r2SCAN+rVV10 gives monoclinic Sn3S5 (space group P2_1/m) a theoretical density of 4.44 g/cm^3 and an energy of cohesion of 3.73 eV/atom.
a study of an altermagnet's splitting in HSE06 (with r2SCAN's k-mesh correction) predicts that tetragonal KMn2Cu2AsSe2 (space group P4mm) (remark: from a coarse k-mesh) has a mean AM spin splitting at the HSE06 level of 0.176 eV.